| compound | system | method | remark | 200 °C forward rate constant, log10(k/s⁻¹) | 300 °C forward rate constant, log10(k/s⁻¹) | 400 °C forward rate constant, log10(k/s⁻¹) |
|---|---|---|---|---|---|---|
| the reaction MoHCp(CO)3* → MoCp(CO)3* + H* on Mo(110) precovered with 9.1 NH per nm² | 1.75 nm² cell | harmonic transition-state theory on rev-vdW-DF2 | this method missed its lab check on clean surfaces' barriers; an adsorbed state may be short-lived; it may split as it lands; the layer has a lower arrangement that the search missed; no saddle was found on the path; may be too fast, as any rise to the separated fragments isn't counted | 10.6 | 11.2 | 11.6 |